DFT results

With r2SCAN-D4//ωB97X-D3(BJ), we obtain for the gas-phase dissociative ionization e⁻ + Rh(MeCp) → Rh⁺ + MeCp + 2 e⁻ (remark: not checked against measurements; an atom's spin-orbit lowering may be too small) a thermodynamic threshold (T = 0 K) of 10.72 eV.
With r2SCAN+rVV10, we obtain for wurtzite AlN with Ga on 12.5% of the cation sites and Gd on 12.5% of the cation sites (stress-free, one quasi-random Al36Ga6Gd6N48 cell, single domain) an electronic (clamped-ion) part of the piezoelectric coefficient e33 of -0.58 C/m2, a relaxed-ion minus clamped-ion piezoelectric constant e33 of 2.09 C/m2 and a clamped-ion elastic stiffness C33 of 418 GPa.
With RPBE ΔSCF on r2SCAN+rVV10 geometries, we obtain for an O atom (bonded to C, and to 2 Al of the surface) of intact adsorbed acetone on clean NiAl(110) surface (surface concentration Γ = 1.08 nm⁻²) (remark: its lab check passed, but had no case like this) an O 1s core-electron binding energy (CEBE) from EF on a scale anchored to one measured line of 531.19 eV.
With HSE06-D3//r2SCAN+rVV10, we obtain for WOCl4 on clean Si(100)-p(2×2) with buckled dimers (coverage 0.85 per nm², reacted: split into WOCl2 (on Si) and 2 × Cl (on Si), 2 W-Cl bonds opened) (remark: the same calculation in r2SCAN+rVV10 missed its lab check; other products may be lower) a reactive chemisorption energy, gas-phase reference (negative = exothermic) of -4.80 eV.